BiSbBr6 (space group #146)
functional: LDA
hole effective mass (harmonic mean over directions): 7.471 m0

Hf3Si3N8 (space group #6)
functional: PBEsol
remark: doubtful
hole effective mass (harmonic mean over directions): 1.429 m0

Li4BaN2 (space group #141)
functional: PBEsol
hole effective mass (harmonic mean over directions): 2.063 m0

Tl3AsSeS2 (space group #8)
functional: r2SCAN
hole effective mass (harmonic mean over directions): 0.684 m0

SnGeSeTe (space group #26)
functional: rev-vdW-DF2
hole effective mass (harmonic mean over directions): 0.269 m0

Cr2Cl3Br3, nanosheet
functional: RPBE+U
hole effective mass (harmonic mean over directions): 1.387 m0
largest atomic spin magnetic moment: 3.208 μB

Ga2AlBAs4 (space group Pm)
functional: mBJ
hole effective mass (harmonic mean over directions): 0.213 m0

Ga3AlInAsSb4 (space group #8)
functional: r2SCAN
hole effective mass (harmonic mean over directions): 0.087 m0
alloy formation enthalpy from the Cm parent compounds Ga3Al2AsSb4 and Ga3In2AsSb4: 0.996 meV per atom

SrPbTi2O6 (space group #121)
functional: RPBE
remark: doubtful
hole effective mass (harmonic mean over directions): 1.456 m0
max. Γ phonon freq. (computed cell): 759.0 cm-1

Ga5P3As2 (space group R3m)
functional: LDA
hole effective mass (harmonic mean over directions): 0.106 m0

InGaAl2SeS5 (space group #6)
functional: PBEsol
hole effective mass (harmonic mean over directions): 0.723 m0
alloy formation enthalpy from the Pm parent compounds InGaAl2Se6 and InGaAl2S6: 6.669 meV per atom

Be2AlGa3O8 (space group #6)
functional: PBE
remark: doubtful
hole effective mass (harmonic mean over directions): 2.906 m0

WMoTe4 (space group C2/m)
functional: optB88-vdW
hole effective mass (harmonic mean over directions): 1.349 m0

Rb2B2SeS5 (space group #4)
functional: r2SCAN
hole effective mass (harmonic mean over directions): 1.475 m0
alloy formation enthalpy from the P21/c parent compounds RbBSe3 and RbBS3: -5.317 meV per atom

Cu8O2SeS (space group F-43m)
functional: LDA+U
hole effective mass (harmonic mean over directions): 0.510 m0

Hf3ZrS8, nanosheet
functional: PBE
hole effective mass (harmonic mean over directions): 0.259 m0